V2MoAu (P4/mmm), Hg substituting for Au, 1 in 8
functional: vdW-DF3-opt2
remark: doubtful: it includes the strain energy of another functional's geometry
ΔE_sub: 0.66 eV

SnAgPd2 (P4/mmm, No. 123), cadmium dopant on a palladium site (Cd_Pd) (next to 8 Pd and 4 Sn), 1/16 substitution
functional: MACE-MPA-0 (machine-learned potential)
ΔE_sub: 0.52 eV

VMo (Pm-3m), Hf substituting for V, 1 in 16
functional: HSE06
ΔE_sub: 1.23 eV

MoTiV2S8 (Pmm2, No. 25), cadmium dopant on a vanadium site (Cd_V) (site 2 of 2), 1/4 substitution
functional: rVV10
ΔE_sub: 4.77 eV

ilmenite-type SnZnO3 (R-3, No. 148), rhenium dopant on a zinc site (Re_Zn), 1/8 substitution
functional: PBEsol
ΔE_sub: 3.35 eV

Hf4In2ScN7 (C2/m, No. 12), germanium dopant on an indium site (Ge_In), 1/4 substitution
functional: r²SCAN+SOC
remark: doubtful: it includes the strain energy of another functional's geometry
ΔE_sub: 0.79 eV

chalcopyrite GaCuTe2, platinum dopant on a gallium site (Pt_Ga), 1/8 substitution
functional: PBEsol
remark: doubtful
ΔE_sub: 1.00 eV

HgCu2SiS4 (Pmn21, No. 31), tellurium dopant on a sulfur site (Te_S) (site 3 of 3), 1/16 substitution
functional: BEEF-vdW
remark: doubtful: it includes the strain energy of another functional's geometry
ΔE_sub: 0.99 eV

Nb3V8Mo (P3m1), Ti substituting for Nb (next to 4 Nb and 12 V), 1 in 9
functional: MACE-MPA-0 (machine-learned potential)
ΔE_sub: 0.39 eV

HfAuIn (P-6m2), Ge substituting for In, 1 in 12
functional: WC
remark: doubtful: it includes the strain energy of another functional's geometry
ΔE_sub: -0.36 eV

PbO (P4/nmm, No. 129), rhodium dopant on a lead site (Rh_Pb), 1/16 substitution
functional: rVV10
ΔE_sub: 2.29 eV

ZnPd4Y2Si3 (P-4m2, No. 115), silver dopant on a zinc site (Ag_Zn), 1/4 substitution
functional: r2SCAN
ΔE_sub: 1.09 eV

AlNb4C2 (Cmcm, No. 63), tin dopant on an aluminum site (Sn_Al), 1/4 substitution
functional: HSE06
ΔE_sub: 1.02 eV

PtPd5GeSi2 (Amm2), Zn substituting for Pd (site 3 of 3), 1 in 20
functional: r2SCAN
ΔE_sub: 0.73 eV

monoclinic Nb6C5, sodium dopant on a niobium site (Na_Nb) (site 1 of 2), 1/18 substitution
functional: PBEsol
ΔE_sub: 3.99 eV

Ruddlesden–Popper Ti2Sr3O7, nickel dopant on a titanium site (Ni_Ti), 1/4 substitution
functional: r2SCAN
ΔE_sub: 8.13 eV

ordered Zr0.5Ti0.5Se1.5Te0.5 (P3m1, No. 156), niobium dopant on a titanium site (Nb_Ti), 1/4 substitution
functional: PET-OMat-S (machine-learned potential)
remark: doubtful: it includes the strain energy of another functional's geometry
ΔE_sub: 0.99 eV

SnCdCu2S2Se2 (Fmm2, No. 42), phosphorus dopant on a selenium site (P_Se), 1/8 substitution
functional: r2SCAN
ΔE_sub: 1.01 eV

Cu2AgPS4 (Pmn21, No. 31), molybdenum dopant on a phosphorus site (Mo_P), 1/4 substitution
functional: r2SCAN
ΔE_sub: -0.35 eV

orthorhombic Al6Mn, gold dopant on an aluminum site (Au_Al) (site 1 of 3), 1/24 substitution
functional: HSE06
ΔE_sub: -0.11 eV

zero-dimensional perovskite PbCs4Br6, copper dopant on a lead site (Cu_Pb), 1/4 substitution
functional: HSE06
ΔE_sub: 2.08 eV

In2RaP2 (P63/mmc, No. 194), cadmium dopant on an indium site (Cd_In), 1/12 substitution
functional: HSE06
remark: doubtful: it includes the strain energy of another functional's geometry
ΔE_sub: 0.89 eV

VAgCs2S4 (Fddd, No. 70), tungsten dopant on a vanadium site (W_V), 1/4 substitution
functional: TM
remark: doubtful: it includes the strain energy of another functional's geometry
ΔE_sub: 1.87 eV

Ag2GeSiTe4 (Fmm2), In substituting for Ge, 1 in 4
functional: HSE06
remark: doubtful: it includes the strain energy of another functional's geometry
ΔE_sub: -0.69 eV

Ga2Ru2Sc (P4/mbm, No. 127), germanium dopant on a gallium site (Ge_Ga), 1/12 substitution
functional: r2SCAN
ΔE_sub: 0.17 eV

LiScTi2O6 (Pmc21), Zn substituting for Li, 1 in 4
functional: PET-OMat-S (machine-learned potential)
ΔE_sub: 2.07 eV

WTa5C6 (C2/m, No. 12), germanium dopant on a carbon site (Ge_C) (next to 4 Ta and 2 W), 1/18 substitution
functional: mBEEF
remark: doubtful: it includes the strain energy of another functional's geometry
ΔE_sub: 3.35 eV

A15 Nb3Ge, vanadium dopant on a niobium site, 1/24 substitution
functional: r²SCAN+rVV10
ΔE_sub: 0.16 eV

Cd3Ag3Mg2 (P-6m2, No. 187), gallium dopant on a cadmium site (Ga_Cd), 1/9 substitution
functional: PET-OMAD-S (machine-learned potential)
ΔE_sub: 0.04 eV

tetragonal TiBe12, scandium dopant on a titanium site (Sc_Ti), 1/4 substitution
functional: PBEsol
ΔE_sub: 0.31 eV

Al3B2P4As (Cm, No. 8), silicon dopant on an aluminum site (Si_Al) (next to 1 As and 3 P), 1/21 substitution
functional: PET-MAD-S 1.6 (machine-learned potential)
ΔE_sub: 0.58 eV

Sn2CdTe3 (I4/mmm, No. 139), bismuth dopant on a tin site (Bi_Sn), 1/10 substitution
functional: HSE06
ΔE_sub: 0.31 eV